Relaxed structures from a DFT study of these cases:
- a Ga vacancy with added 2 H near the interface of Al2SiO5 on GaN(0001)
- a Ga vacancy near the interface of Al2SiO5 on GaN(0001)

They can include metastable forms and reference structures, such as a clean host or a free molecule. Learned potentials proposed many of the starting structures, and made any amorphous part.

A periodic cell (Al30Ga74H6N75O76Si15, charge +2, net moment 1 μB), relaxed in r2SCAN:
276
Lattice="11.4785 0 0 -0.4415 11.47 0 0.5053 -0.5656 23.5528" pbc="T T T"
N 3.602 0.921 0.044
N 4.985 6.28 0
N 0.488 1.664 0.095
N 2.714 3.962 0.104
N 8.094 5.544 0.091
N 10.296 7.834 0.074
N 7.25 8.603 0.068
N 1 10.125 0.068
N 9.397 10.868 0.094
Ga 8.474 0.705 0.535
Ga 5.399 1.493 0.502
Ga 7.591 3.737 0.593
Ga 4.531 4.506 0.583
Ga 1.427 5.294 0.641
Ga 9.888 6.005 0.635
Ga 6.714 6.821 0.647
Ga 3.641 7.527 0.56
Ga 5.858 9.826 0.586
Ga 2.821 10.553 0.617
Ga 2.266 2.191 0.711
Ga 10.726 3.001 0.708
Ga 0.592 8.323 0.68
Ga 8.957 9.074 0.737
Ga -0.316 11.375 0.745
N 8.487 0.682 2.508
N 5.41 1.445 2.486
N 5.856 9.887 2.545
N 2.31 2.189 2.638
N 10.713 2.981 2.642
N 7.615 3.736 2.551
N 4.528 4.488 2.561
N 1.434 5.292 2.598
N 9.838 6.032 2.597
N 6.74 6.81 2.608
N 3.624 7.559 2.555
N 0.569 8.326 2.617
N 2.765 10.617 2.581
N 8.969 9.097 2.655
N -0.33 11.376 2.664
Ga 6.728 0.192 3.184
Ga 3.661 0.922 3.215
Ga 8.931 2.458 3.201
Ga 5.847 3.219 3.179
Ga 2.761 3.996 3.202
Ga 8.06 5.521 3.209
Ga 4.955 6.282 3.168
Ga 7.174 8.608 3.207
Ga 4.091 9.341 3.19
Ga 9.368 10.893 3.249
Ga 0.55 1.694 3.279
Ga 11.157 4.77 3.253
Ga 1.891 7.058 3.252
Ga 10.285 7.809 3.261
Ga 1.014 10.107 3.262
N 6.736 0.199 5.148
N 5.849 3.22 5.142
N 4.951 6.284 5.136
N 3.647 0.928 5.184
N 0.556 1.691 5.227
N 8.949 2.449 5.162
N 2.75 3.99 5.17
N 11.155 4.764 5.207
N 8.051 5.512 5.183
N 1.88 7.062 5.206
N 10.275 7.816 5.219
N 7.173 8.632 5.154
N 4.084 9.355 5.161
N 0.995 10.108 5.22
N 9.382 10.89 5.198
Ga 4.525 4.503 5.744
Ga 6.718 6.83 5.713
Ga 8.496 0.678 5.822
Ga 5.406 1.449 5.805
Ga 2.326 2.209 5.824
Ga 10.708 2.975 5.812
Ga 7.616 3.711 5.78
Ga 1.448 5.276 5.821
Ga 9.814 6.029 5.821
Ga 3.662 7.568 5.78
Ga 8.941 9.101 5.813
Ga 5.838 9.892 5.793
Ga 2.761 10.616 5.837
Ga 11.587 -0.093 5.851
Ga 0.562 8.328 5.864
N 6.62 7.194 7.589
N 7.646 3.593 7.738
N 4.494 4.408 7.702
N 3.601 7.641 7.741
N 11.587 -0.09 7.823
N 8.513 0.641 7.794
N 5.381 1.463 7.771
N 2.317 2.211 7.804
N 10.729 2.975 7.777
N 1.456 5.288 7.789
N 9.815 6.01 7.78
N 0.566 8.328 7.839
N 8.977 9.118 7.777
N 5.793 9.995 7.752
N 2.734 10.617 7.818
H 4.884 5.284 8.066
H 4.338 7.033 8.092
Ga 6.718 0.243 8.414
Ga 3.635 0.924 8.419
Ga 0.55 1.691 8.418
Ga 8.999 2.396 8.398
Ga 5.854 3.223 8.377
Ga 2.75 4 8.415
Ga 11.181 4.756 8.401
Ga 8.155 5.291 8.442
Ga 10.255 7.805 8.415
Ga 7.168 8.815 8.377
Ga 4.091 9.38 8.44
Ga 1.903 7.056 8.453
Ga 0.978 10.123 8.492
Ga 9.396 10.864 8.469
N 6.519 6.259 8.559
N 5.82 3.252 10.339
N 7.151 8.604 10.296
N 6.709 0.2 10.392
N 3.625 0.903 10.404
N 0.511 1.684 10.391
N 8.995 2.437 10.374
N 2.765 3.993 10.379
N 11.227 4.757 10.37
N 8.187 5.416 10.379
N 1.972 7.057 10.421
N 10.314 7.794 10.369
N 4.097 9.291 10.396
N 0.951 10.151 10.515
N 9.327 10.834 10.464
Ga 6.73 6.722 10.557
O 4.884 6.228 10.825
Ga 2.281 2.196 10.912
Ga 7.625 3.687 10.868
Ga 9.884 6.023 10.937
Ga 8.471 0.687 11.008
Ga 5.372 1.451 10.964
Ga 10.731 3.007 11.02
Ga 1.488 5.289 11.013
Ga 0.592 8.308 10.993
Ga 5.853 9.856 10.983
Ga 11.486 -0.055 11.111
Ga 4.492 4.429 11.107
Ga 8.902 8.995 11.057
Ga 2.777 10.578 11.084
Ga 3.658 7.604 11.228
H 8.917 8.663 12.55
O 7.478 3.755 12.723
O 6.945 6.545 12.651
O 2.183 2.107 12.775
O 9.765 5.658 12.785
O 0.958 8.043 12.809
O 5.816 9.794 12.806
O 3.109 10.241 12.833
O 8.248 1.096 12.866
O 5.369 1.726 12.854
O 11.105 3.232 12.935
O 4.096 4.118 12.927
O 1.318 5.478 12.933
O 11.015 0.5 12.955
O 3.859 7.27 13.172
Al 8.054 5.317 13.33
Al 6.995 2.215 13.443
Al 11.214 4.915 13.507
Al 0.593 1.847 13.586
Al 3.77 2.088 13.667
Al 5.704 7.089 13.798
Al 2.236 6.724 13.915
Al 9.48 0.388 13.972
O 8.179 10.283 14.035
Si 0.38 8.694 14.193
Si 6.541 9.954 14.2
O 0.959 10.197 14.245
Si 2.596 10.611 14.304
Si 4.237 4.663 14.461
O 10.308 8.438 14.478
O 3.267 0.704 14.585
O 5.513 5.588 14.697
O 6.807 8.344 14.671
Al 8.695 8.828 14.934
O 8.429 5.055 14.999
O 7.119 2.449 15.102
O 4.041 3.159 15.136
O 2.975 5.502 15.137
O 1.144 7.559 15.153
O 0.71 1.836 15.282
O 11.113 5.294 15.262
O 5.944 10.912 15.312
O 9.613 0.862 15.588
O 3.188 9.885 15.622
Si 9.638 4.91 15.997
Al 0.077 6.798 16.538
O 8.76 9.354 16.522
Al 1.066 0.771 16.56
Si 6.621 2.513 16.583
O 9.99 3.435 16.641
O 5.256 1.62 16.812
Al 3.548 2.444 16.831
O 0.682 10.532 16.762
O 1.886 3.521 16.93
Al 6.152 -0.079 16.964
Al 2.837 5.099 17.029
O 9.706 6.22 16.995
O 2.716 0.907 17.247
Al 9.438 1.479 17.172
Al 2.817 10.58 17.199
O 6.72 3.917 17.294
Al 11.703 3.253 17.383
O 1.494 6.202 17.432
O 7.541 1.364 17.474
O 11.239 8.165 17.571
O 3.914 6.622 17.689
O 11.339 1.442 17.823
O 4.079 3.925 17.76
O 6.757 6.827 17.81
Si 0.474 9.499 17.992
Si 8.308 9.72 17.991
O 6.7 10.116 17.951
O 4.379 10.805 18.048
O 2.116 9.141 18.186
Al 8.47 6.726 18.33
O 9.416 -0.224 18.367
Si 5.334 6.903 18.544
Al 2.429 7.384 18.454
Al 5.612 4.105 18.642
O 11.296 4.111 18.844
O 8.588 8.421 18.902
O 9.173 2.484 18.998
Al 5.425 10.003 19.243
O 11.378 10.332 19.217
Al 10.855 0.263 19.264
O 8.825 5.228 19.25
O 4.919 8.296 19.279
Al 7.572 1.724 19.431
Si 9.813 4 19.465
O 5.387 5.599 19.576
O 6.236 2.82 19.654
O 7.057 0.148 20.07
O 2.083 6.968 20.051
O 10.723 0.945 20.934
O 10.223 3.681 21.082
O 5.343 10.003 21.087
O 7.834 2.129 21.268
O 1.464 2.566 21.325
O 2.338 4.733 21.32
O 9.381 7.266 21.323
O 8.032 9.835 21.337
O 1.779 -0.375 21.354
O 4.664 2.685 21.426
O 6.353 7.509 21.358
O 2.925 9.017 21.395
Si 6.305 2.98 21.516
O 6.743 4.524 21.508
Al 5.68 5.886 21.537
O 0.27 5.999 21.459
Si 2.432 6.363 21.498
O 4.062 6.676 21.526
O 0.228 8.64 21.463
Si 6.75 10.777 21.506
Al 0.493 4.219 21.596
Al 4.604 8.43 21.58
Al 9.537 2.13 21.687
Al 7.938 8.125 21.721
Al 0.882 0.996 21.794
Al 3.087 3.222 21.806
Si 1.519 9.578 21.844
Si 10.875 7.296 21.864
H 4.044 0.346 22.577
H 8.539 4.998 22.622
H 9.913 10.227 22.627
N 7.195 -0.342 23.265
N 6.364 2.682 23.403
N 2.318 6.518 23.384
N 9.497 1.93 23.521
N 11.689 4.156 23.518
N 4.637 8.735 23.525

A periodic cell (Al30Ga74H6N75O76Si15, charge +3), relaxed in r2SCAN:
276
Lattice="11.4785 0 0 -0.4415 11.47 0 0.5053 -0.5656 23.5528" pbc="T T T"
N 3.603 0.92 0.044
N 4.988 6.279 0.007
N 0.49 1.663 0.096
N 2.718 3.961 0.106
N 8.095 5.542 0.097
N 10.297 7.834 0.075
N 7.251 8.601 0.073
N 1 10.123 0.069
N 9.398 10.866 0.095
Ga 8.474 0.702 0.53
Ga 5.399 1.492 0.497
Ga 7.592 3.733 0.589
Ga 4.533 4.505 0.581
Ga 1.43 5.293 0.635
Ga 9.892 6.003 0.627
Ga 6.715 6.821 0.646
Ga 3.642 7.525 0.555
Ga 5.858 9.826 0.582
Ga 2.821 10.552 0.61
Ga 2.267 2.19 0.707
Ga 10.728 3 0.703
Ga 0.594 8.322 0.676
Ga 8.96 9.072 0.734
Ga -0.315 11.374 0.74
N 8.487 0.677 2.508
N 5.409 1.443 2.487
N 5.856 9.884 2.548
N 2.311 2.187 2.638
N 10.714 2.977 2.64
N 7.616 3.73 2.554
N 4.53 4.489 2.569
N 1.438 5.289 2.597
N 9.843 6.029 2.596
N 6.745 6.806 2.62
N 3.627 7.556 2.563
N 0.571 8.324 2.617
N 2.765 10.614 2.579
N 8.97 9.094 2.657
N -0.33 11.373 2.663
Ga 6.727 0.191 3.177
Ga 3.661 0.919 3.208
Ga 8.934 2.451 3.192
Ga 5.847 3.215 3.172
Ga 2.762 3.993 3.195
Ga 11.163 4.764 3.243
Ga 8.07 5.511 3.191
Ga 4.957 6.282 3.164
Ga 1.892 7.055 3.246
Ga 7.175 8.611 3.197
Ga 4.089 9.341 3.183
Ga 9.369 10.891 3.243
Ga 0.551 1.69 3.271
Ga 10.287 7.807 3.252
Ga 1.014 10.105 3.255
N 6.733 0.195 5.148
N 5.848 3.216 5.144
N 3.644 0.925 5.182
N 0.556 1.686 5.224
N 8.951 2.439 5.159
N 2.756 3.988 5.171
N 11.162 4.755 5.202
N 8.067 5.497 5.183
N 4.967 6.29 5.164
N 1.882 7.059 5.207
N 10.274 7.812 5.218
N 7.17 8.627 5.162
N 4.08 9.355 5.162
N 0.993 10.104 5.218
N 9.379 10.884 5.199
Ga 4.527 4.499 5.738
Ga 6.75 6.817 5.651
Ga 11.586 -0.096 5.842
Ga 8.493 0.67 5.816
Ga 5.4 1.444 5.797
Ga 2.324 2.205 5.815
Ga 10.71 2.967 5.804
Ga 7.616 3.694 5.761
Ga 1.452 5.271 5.812
Ga 9.833 6.022 5.804
Ga 3.655 7.572 5.774
Ga 8.943 9.099 5.804
Ga 5.83 9.894 5.782
Ga 2.755 10.616 5.831
Ga 0.562 8.327 5.856
N 6.688 7.164 7.634
N 7.635 3.569 7.73
N 4.492 4.407 7.708
N 3.595 7.647 7.743
N 11.574 -0.1 7.82
N 8.5 0.625 7.794
N 5.368 1.462 7.769
N 2.307 2.204 7.799
N 10.722 2.969 7.773
N 1.46 5.286 7.783
N 9.826 6.001 7.77
N 0.554 8.326 7.836
N 8.949 9.095 7.778
N 5.773 9.991 7.751
N 2.72 10.617 7.816
H 4.769 5.311 8.077
H 4.298 7.029 8.132
Ga 6.702 0.247 8.417
Ga 3.622 0.921 8.42
Ga 0.542 1.682 8.416
Ga 9 2.37 8.396
Ga 5.842 3.211 8.38
Ga 2.735 3.985 8.414
Ga 11.197 4.743 8.397
Ga 8.229 5.206 8.427
Ga 10.253 7.8 8.416
Ga 7.153 8.881 8.419
Ga 4.067 9.39 8.449
N 6.593 6.314 8.542
Ga 1.888 7.056 8.451
Ga 0.968 10.12 8.493
Ga 9.39 10.857 8.469
N 5.812 3.256 10.335
N 8.164 5.439 10.335
N 7.138 8.61 10.314
N 6.7 0.199 10.398
N 3.617 0.903 10.402
N 0.504 1.684 10.387
N 8.984 2.446 10.371
N 2.758 3.995 10.375
N 11.216 4.757 10.364
N 1.968 7.055 10.415
N 10.307 7.797 10.368
N 4.088 9.294 10.399
N 0.941 10.151 10.514
N 9.318 10.837 10.462
Ga 6.747 6.75 10.671
O 4.897 6.235 10.754
Ga 2.274 2.197 10.915
Ga 7.611 3.691 10.863
Ga 9.882 6.026 10.932
Ga 8.463 0.692 11.013
Ga 5.359 1.453 10.968
Ga 10.727 3.005 11.024
Ga 1.48 5.288 11.016
Ga 0.59 8.309 10.995
Ga 5.831 9.867 11.008
Ga 11.48 -0.053 11.117
Ga 4.484 4.434 11.102
Ga 8.907 9.007 11.067
Ga 2.764 10.581 11.092
Ga 3.653 7.603 11.223
H 8.907 8.652 12.551
O 7.465 3.765 12.712
O 6.937 6.548 12.653
O 2.181 2.112 12.774
O 9.739 5.642 12.769
O 0.96 8.04 12.805
O 5.814 9.738 12.824
O 3.117 10.24 12.832
O 11.007 0.503 12.95
O 8.241 1.099 12.865
O 5.362 1.734 12.851
O 11.098 3.231 12.93
O 4.099 4.143 12.915
O 1.304 5.476 12.928
O 3.862 7.259 13.152
Al 6.988 2.219 13.445
Al 8.041 5.309 13.36
Al 11.2 4.914 13.507
Al 0.59 1.847 13.588
Al 3.764 2.082 13.675
Al 5.696 7.111 13.816
Al 2.232 6.718 13.914
Al 9.475 0.393 13.978
O 8.179 10.281 14.032
Si 0.381 8.694 14.191
Si 6.546 9.946 14.213
O 0.96 10.195 14.236
Si 2.597 10.606 14.305
Si 4.243 4.67 14.456
O 10.307 8.438 14.463
O 3.266 0.699 14.584
O 5.526 5.593 14.686
O 6.82 8.338 14.69
O 8.431 5.051 15.015
Al 8.707 8.837 14.951
O 7.12 2.464 15.098
O 4.043 3.165 15.125
O 2.984 5.511 15.131
O 1.144 7.559 15.147
O 0.716 1.832 15.277
O 11.107 5.302 15.254
O 5.945 10.917 15.308
O 9.608 0.876 15.589
O 3.192 9.879 15.619
Si 9.645 4.914 16.01
Al 0.081 6.804 16.543
O 8.778 9.38 16.528
Al 1.075 0.781 16.566
Si 6.628 2.52 16.583
O 10.005 3.443 16.655
O 5.262 1.627 16.805
Al 3.555 2.451 16.835
O 0.695 10.54 16.758
O 1.889 3.526 16.933
Al 6.157 -0.072 16.966
Al 2.844 5.105 17.033
O 9.713 6.227 17.001
O 2.726 0.914 17.246
Al 9.445 1.483 17.18
Al 2.821 10.583 17.197
O 6.73 3.924 17.294
Al 0.234 3.261 17.411
O 1.499 6.207 17.43
O 7.545 1.369 17.472
O 11.242 8.176 17.562
O 3.92 6.627 17.688
O 11.347 1.449 17.829
O 4.089 3.933 17.754
O 6.761 6.834 17.812
O 6.705 10.12 17.95
Si 0.48 9.507 17.989
Si 8.314 9.731 17.998
O 4.384 10.809 18.044
O 2.121 9.145 18.185
Al 8.473 6.733 18.338
O 9.418 -0.211 18.375
Si 5.339 6.909 18.546
Al 2.436 7.39 18.455
Al 5.621 4.112 18.642
O 11.303 4.116 18.871
O 8.594 8.429 18.905
O 9.175 2.489 19.004
Al 5.427 10.009 19.244
O 11.383 10.337 19.214
Al 10.861 0.267 19.269
O 8.826 5.233 19.253
O 4.921 8.3 19.284
Al 7.574 1.724 19.432
Si 9.812 4.004 19.476
O 5.392 5.603 19.577
O 6.24 2.824 19.655
O 2.088 6.967 20.049
O 7.056 0.146 20.069
O 10.726 0.947 20.939
O 10.217 3.685 21.093
O 5.343 10.005 21.091
O 7.833 2.123 21.272
O 1.467 2.566 21.326
O 2.341 4.732 21.322
O 9.382 7.263 21.326
O 8.033 9.837 21.342
O 1.783 -0.375 21.356
O 4.667 2.681 21.429
O 6.355 7.51 21.362
O 2.926 9.012 21.399
Si 6.307 2.979 21.514
O 6.745 4.523 21.514
Al 5.682 5.886 21.533
O 0.278 6.001 21.462
Si 2.432 6.362 21.496
O 4.064 6.674 21.532
O 0.226 8.642 21.463
Si 6.75 10.778 21.506
Al 0.496 4.218 21.589
Al 4.606 8.429 21.575
Al 9.537 2.129 21.688
Al 7.94 8.126 21.721
Al 0.886 0.996 21.793
Al 3.091 3.221 21.804
Si 1.519 9.577 21.842
Si 10.877 7.297 21.862
H 4.045 0.346 22.576
H 8.537 4.997 22.628
H 9.914 10.224 22.628
N 7.195 -0.344 23.268
N 6.365 2.681 23.407
N 2.321 6.516 23.388
N 9.497 1.928 23.524
N 11.693 4.154 23.518
N 4.638 8.734 23.527

A periodic cell (Al30Ga74H6N75O76Si15, charge +1), relaxed in r2SCAN:
276
Lattice="11.4785 0 0 -0.4415 11.47 0 0.5053 -0.5656 23.5528" pbc="T T T"
N 3.61 0.917 0.041
N 0.493 1.659 0.087
N 2.721 3.958 0.096
N 8.098 5.54 0.086
N 10.299 7.832 0.07
N 7.254 8.597 0.065
N 1.006 10.123 0.063
N 9.4 10.863 0.097
Ga 8.477 0.702 0.542
Ga 5.405 1.49 0.509
Ga 7.595 3.735 0.598
Ga 4.537 4.504 0.59
Ga 1.433 5.288 0.637
Ga 9.892 6 0.635
Ga 3.651 7.519 0.572
Ga 5.865 9.817 0.599
Ga 2.828 10.551 0.621
Ga 2.272 2.187 0.711
Ga 10.73 2.994 0.707
Ga 6.717 6.815 0.653
Ga 0.598 8.32 0.676
Ga 8.958 9.068 0.745
Ga -0.311 11.372 0.746
N 8.491 0.679 2.511
N 5.42 1.439 2.487
N 7.622 3.736 2.55
N 2.317 2.184 2.631
N 10.716 2.973 2.636
N 4.537 4.487 2.558
N 1.443 5.286 2.583
N 9.848 6.03 2.591
N 6.746 6.8 2.605
N 3.637 7.55 2.558
N 0.58 8.326 2.606
N 5.87 9.873 2.554
N 2.776 10.613 2.578
N 8.969 9.091 2.66
N -0.324 11.371 2.662
Ga 6.733 0.181 3.198
Ga 3.67 0.921 3.223
Ga 8.933 2.458 3.211
Ga 5.853 3.218 3.194
Ga 2.773 3.993 3.21
Ga 11.169 4.763 3.247
Ga 8.069 5.522 3.221
Ga 4.97 6.273 3.203
Ga 1.898 7.05 3.247
Ga 7.179 8.583 3.237
Ga 4.099 9.335 3.198
Ga 0.559 1.691 3.283
Ga 10.297 7.808 3.258
Ga 1.025 10.104 3.265
Ga 9.372 10.889 3.254
N 5.861 3.215 5.139
N 6.743 0.174 5.158
N 3.657 0.929 5.185
N 0.563 1.687 5.223
N 8.948 2.452 5.168
N 2.755 3.987 5.156
N 11.172 4.753 5.189
N 8.072 5.522 5.18
N 4.964 6.279 5.162
N 1.88 7.053 5.187
N 10.295 7.823 5.205
N 7.183 8.583 5.189
N 4.095 9.352 5.156
N 1.011 10.11 5.216
N 9.386 10.887 5.198
Ga 8.499 0.678 5.828
Ga 5.42 1.448 5.817
Ga 2.336 2.214 5.837
Ga 10.714 2.972 5.811
Ga 7.614 3.728 5.79
Ga 4.525 4.491 5.831
Ga 1.464 5.266 5.823
Ga 9.851 6.031 5.803
Ga 6.709 6.788 5.811
Ga 3.655 7.561 5.784
Ga 8.955 9.095 5.817
Ga 5.852 9.859 5.808
Ga 2.78 10.615 5.845
Ga 11.597 -0.095 5.852
Ga 0.582 8.328 5.861
N 4.5 4.375 7.702
N 9.922 6.027 7.748
N 3.568 7.661 7.704
N 11.59 -0.097 7.819
N 8.51 0.667 7.795
N 5.422 1.409 7.777
N 2.3 2.191 7.806
N 10.719 2.975 7.77
N 7.625 3.71 7.752
N 1.478 5.275 7.783
N 6.933 6.84 7.755
N 0.596 8.341 7.829
N 9.004 9.118 7.771
N 5.856 9.855 7.769
N 2.763 10.621 7.82
H 4.376 7.113 8.098
Ga 8.167 5.483 8.313
Ga 6.735 0.162 8.407
Ga 3.647 0.933 8.409
Ga 0.54 1.689 8.41
Ga 8.962 2.457 8.382
Ga 5.812 3.239 8.353
Ga 2.815 4.003 8.389
Ga 11.214 4.747 8.388
Ga 1.924 7.045 8.435
Ga 10.303 7.82 8.396
Ga 7.236 8.646 8.384
Ga 4.099 9.343 8.443
H 5.381 5.738 8.513
Ga 1.001 10.129 8.484
Ga 9.392 10.873 8.46
N 5.857 6.62 8.765
N 5.801 3.24 10.336
N 8.114 5.497 10.255
N 10.316 7.803 10.349
N 7.187 8.593 10.326
N 6.709 0.178 10.388
N 3.621 0.904 10.399
N 0.491 1.687 10.386
N 8.968 2.474 10.36
N 2.739 3.983 10.378
N 11.203 4.765 10.361
N 1.964 7.058 10.416
N 4.096 9.28 10.406
N 0.951 10.154 10.511
N 9.322 10.855 10.451
Ga 6.637 6.737 10.589
Ga 7.595 3.75 10.794
Ga 5.374 1.441 10.946
Ga 2.266 2.191 10.899
Ga 9.836 6.032 10.876
Ga 8.463 0.711 10.982
Ga 10.713 3.015 11.002
Ga 1.474 5.289 10.995
Ga 0.586 8.309 10.981
Ga 5.866 9.834 10.972
Ga 11.482 -0.052 11.098
Ga 4.459 4.389 11.111
O 4.845 6.191 11.075
Ga 8.92 9.009 11.057
Ga 2.781 10.58 11.075
Ga 3.632 7.604 11.25
H 9.03 8.731 12.558
O 7.466 3.788 12.672
O 9.737 5.654 12.735
O 6.968 6.587 12.672
O 8.243 1.116 12.849
O 5.366 1.719 12.845
O 2.163 2.081 12.767
O 0.929 8.055 12.808
O 5.798 9.756 12.806
O 3.1 10.269 12.834
O 11.09 3.236 12.927
O 4.055 4.052 12.947
O 1.305 5.49 12.927
O 11.001 0.498 12.954
O 3.821 7.32 13.229
Al 8.042 5.331 13.319
Al 6.989 2.245 13.405
Al 11.193 4.928 13.469
Al 0.575 1.849 13.578
Al 3.762 2.102 13.651
Al 5.678 7.098 13.783
Al 2.221 6.727 13.925
Al 9.46 0.392 13.953
O 8.154 10.288 14.029
Si 0.367 8.706 14.193
Si 6.519 9.945 14.197
O 0.95 10.208 14.252
Si 2.588 10.629 14.303
Si 4.216 4.648 14.46
O 10.302 8.441 14.511
O 3.262 0.722 14.596
O 5.492 5.579 14.661
O 6.793 8.345 14.689
Al 8.676 8.834 14.929
O 8.42 5.05 14.984
O 7.096 2.458 15.075
O 2.958 5.49 15.141
O 4.038 3.152 15.155
O 11.097 5.303 15.233
O 1.134 7.57 15.156
O 0.689 1.838 15.28
O 5.923 10.907 15.308
O 9.596 0.859 15.575
O 3.176 9.898 15.624
Si 9.633 4.91 15.976
Al 1.054 0.76 16.546
Al 11.544 6.803 16.526
O 8.752 9.362 16.517
Si 6.607 2.509 16.56
O 9.981 3.434 16.621
O 5.248 1.61 16.811
Al 3.537 2.433 16.825
O 0.659 10.523 16.762
O 1.877 3.512 16.921
Al 6.137 -0.083 16.959
Al 2.824 5.087 17.025
O 9.697 6.217 16.981
Al 9.427 1.475 17.157
Al 2.808 10.577 17.203
O 2.698 0.899 17.251
O 6.699 3.911 17.278
Al 11.691 3.241 17.355
O 1.482 6.197 17.424
O 7.534 1.365 17.457
O 11.231 8.153 17.586
O 3.904 6.613 17.689
O 11.325 1.434 17.81
O 4.06 3.912 17.772
O 6.75 6.818 17.801
O 6.69 10.116 17.948
Si 0.461 9.494 17.995
Si 8.297 9.719 17.986
O 4.369 10.802 18.054
O 2.105 9.137 18.186
Al 8.464 6.721 18.319
O 9.403 -0.225 18.368
Al 2.417 7.376 18.449
Si 5.329 6.895 18.539
Al 5.601 4.095 18.636
O 11.291 4.1 18.82
O 8.577 8.416 18.893
O 9.168 2.481 18.985
O 8.826 5.225 19.241
Al 5.42 9.998 19.242
O 11.366 10.329 19.219
Al 10.847 0.264 19.256
O 4.921 8.291 19.269
Al 7.57 1.719 19.422
Si 9.814 3.994 19.451
O 6.238 2.816 19.647
O 5.387 5.591 19.569
O 2.083 6.962 20.049
O 7.052 0.145 20.07
O 10.725 0.944 20.927
O 10.227 3.674 21.067
O 5.345 9.997 21.087
O 1.783 -0.381 21.345
O 7.839 2.126 21.26
O 1.468 2.561 21.318
O 2.34 4.73 21.315
O 9.384 7.271 21.317
O 8.033 9.833 21.332
O 4.668 2.682 21.418
O 6.358 7.506 21.354
O 2.931 9.012 21.392
Si 6.309 2.976 21.516
O 6.749 4.519 21.499
Al 5.686 5.882 21.538
O 0.261 5.991 21.451
Si 2.442 6.36 21.496
O 4.069 6.673 21.517
O 0.236 8.633 21.459
Si 6.751 10.774 21.507
Al 0.495 4.215 21.595
Al 4.609 8.426 21.589
Al 9.539 2.127 21.685
Al 7.941 8.124 21.723
Al 0.887 0.991 21.788
Al 3.092 3.218 21.802
Si 1.525 9.574 21.843
Si 10.877 7.293 21.862
H 4.055 0.343 22.574
H 8.541 4.995 22.618
H 9.914 10.22 22.63
N 7.199 -0.347 23.265
N 6.369 2.678 23.398
N 2.325 6.515 23.376
N 9.5 1.925 23.517
N 11.693 4.15 23.512
N 5.496 5.71 23.544
N 4.644 8.73 23.528
